Computed values

PBEsol predicts that Y2SrBaO5 [Cm] has an effective mass of electrons of 0.72 m_0.